First-principles data

ordered Ge0.375Si0.625 [Cm, no. 8], +3% uniaxial deformation along [100]
functional: PET-OMAD-S (machine-learned potential)
energy relative to the unstrained cell: 7.750 meV/atom
uniaxial stress, positive in tension: 3.942 GPa

O2SnZn [I4mm, no. 107]
functional: PBE+D3(BJ)
hole mass (harmonic mean over directions): 0.545 m_e
elastic constant C11: 112.2 GPa
elastic constant C12: 117.1 GPa
elastic constant C13: 51.97 GPa
elastic constant C33: 150.9 GPa

MgHgSe2 [P3m1]
functional: DFT-PBE
volume: 28.8 Å³/atom

NbSe2, sheet
functional: DFT-r2SCAN
lowest optical phonon at the zone centre (negative if imaginary): 128.2 cm⁻¹